Computed values

crystal	functional	remark	Allen-Feldman thermal conductivity at 300 K [W/(m K)]	thermal diffusivity at 300 K [mm²/s]
a-SiO2-La2O3-B2O3 (molar ratio 70.1:26:3.9)	r2SCAN+rVV10	a learned potential made the glass; this method failed its lab check; its conductivities tend to be low	0.637	0.321
amorphous Ti91Al9 oxide	r2SCAN+rVV10	a learned potential made the glass; this method failed its lab check; its conductivities tend to be low	1.27	0.470
amorphous Ti38Zr30Nb19Si13 oxide	r2SCAN+rVV10	a learned potential made the glass; this method failed its lab check; its conductivities tend to be low	0.955	0.397
amorphous Ti66W22Nb12 oxide	r2SCAN+rVV10	a learned potential made the glass; this method failed its lab check; its conductivities tend to be low	0.870	0.372
an amorphous solid of 80.0% TeO2, 20.0% Li2O by moles	r2SCAN+rVV10	a learned potential made the glass; this method failed its lab check; its conductivities tend to be low	0.515	0.239
amorphous Si50P30K20 oxide	r2SCAN+rVV10	a learned potential made the glass; this method failed its lab check; its conductivities tend to be low	0.612	0.353
a-La2O3-Ta2O5-TiO2-GeO2 (molar ratio 23.9:21:29:26.1)	r2SCAN+rVV10	a learned potential made the glass; this method failed its lab check; its conductivities tend to be low	0.705	0.313
an amorphous solid of 64.0% SiO2, 36.0% Li2O by moles	r2SCAN+rVV10	a learned potential made the glass; this method failed its lab check; its conductivities tend to be low	1.03	0.450
amorphous B47N29Si24 at 2.443 g/cm³	r2SCAN+rVV10	a learned potential made the glass; this method failed its lab check; its conductivities tend to be low	1.05	0.505
amorphous Ge22Te46Se32	r2SCAN+rVV10	a learned potential made the glass; this method failed its lab check; its conductivities tend to be low	0.127	0.106
a-Se51Te34As15	r2SCAN+rVV10	a learned potential made the glass; this method failed its lab check; its conductivities tend to be low	0.139	0.112
a-Ge40Se34As26	r2SCAN+rVV10	a learned potential made the glass; this method failed its lab check; its conductivities tend to be low	0.204	0.137